{"compound": "AgCo3Cu4", "space_group": "Cm", "method": "EAM (force field)", "atomic volume [Å³ per atom]": 12.4}
{"compound": "AsLi2S4Tl", "space_group": "I-42m", "system": "+0.5% biaxial strain in the (100) plane", "method": "PET-OMat-S (machine-learned potential)", "atomic volume [Å³ per atom]": 23.5}
{"compound": "Bi4Cs4HgRb4Zn", "space_group": "C2/m", "system": "at 1 GPa", "method": "HSE", "atomic volume [Å³ per atom]": 50.6}
{"compound": "Ni4S4V", "space_group": "I-42m", "method": "PET-OMat-S (machine-learned potential)", "atomic volume [Å³ per atom]": 15.3}